We ran hybrid DFT (HSE06) on CuCr(NH₃)₄O₄ (C2/c, #15) and found that its computed VBM–CBM gap is 3.37 eV. We ran DFT (r2SCAN) on hafnium copper silicide (HfCu₃Si₂) (C2/m, #12) and found that its B_0 is 153 GPa. When cesium scandium indium telluride (CsScInTe₃) (P2₁/m, #11) is calculated with r2SCAN+rVV10, the density of states at the Fermi level is 0.31 per eV per atom. When zinc manganese oxide (Zn₃Mn₃O₈) (C2/m, #12) is calculated with r2SCAN+U shifted to the HSE06 gap, the refractive index at 589 nm at 26° to the c axis is 2.44, the real part of the refractive index for E ∥ b at 589 nm is 2.48 and the n (λ = 589 nm, E at 61° to a) is 2.52. When Hf₄ZrIn intermetallic (C2/m, #12) is calculated with DFT (r2SCAN), the N(E_F) with SOC is 1.04 per eV per atom. When LiHSeO3 (P212121) is calculated with r2SCAN shifted to the HSE06 gap, the n(0) is 1.69, the high-frequency relative permittivity is 2.86, the refractive index at 589 nm is 1.71, the long-wavelength birefringence is 0.121, the Δn(589 nm) is 0.130 and the Abbe value is 42. We ran DFT (r2SCAN) on zirconium indium nitride (Zr₆In₂N) (Fm3̄m, #225) and found that its logarithmic volume derivative of the magnetic moment is 0.25 and its B is 120 GPa. We ran r2SCAN+U on EuMo(PO₄)₂ (P1̄, #2) and found that its magnetic moment per atom is 0.75 Bohr magnetons per atom. When copper nickel vanadium oxide (CuNiV₄O₁₂) (C2, #5) is calculated with r2SCAN+U shifted to the HSE06 gap, the direct absorption onset at α = 1 μm⁻¹ is 3.54 eV, the computed onset energy in excess of the band gap E_g is 0.18 eV, the direct absorption onset at α = 10 μm⁻¹ is 5.01 eV, the absorption coefficient at 589 nm from direct transitions is 0.00 per μm and the ideal solar conversion efficiency of a 0.5 micron thick PV cell without phonon-assisted absorption is 0.3 %. We ran r2SCAN+rVV10 on C₁₁H₁₂N₄O₈Zn₂ (P1̄, #2) and found that its bulk modulus divided by modulus of rigidity is 2.88, its longitudinal sound velocity is 4.03 km/s, its S-wave velocity V_S is 1.96 km/s, its Debye-averaged speed of sound is 2.21 km/s, its Debye temperature θ_D is 312 K and its κ_L,min is 1.0 W/m·K. When Ca₄PdPt₂Ag intermetallic (R3̄m, #166) is calculated with DFT (r2SCAN), the L* value is 84, the CIELAB a* is 2, the CIELAB yellow-blue coordinate b* is 8 and the CIELAB chroma C* is 8. When Zr₆FeRu₅ intermetallic (Immm, #71) is calculated with DFT (r2SCAN), the volume per atom is 17.1 Å³/atom.